At the r2SCAN+rVV10 level, AgTmPo2 (P-421m) shows a formation energy of -0.77 eV atom⁻¹.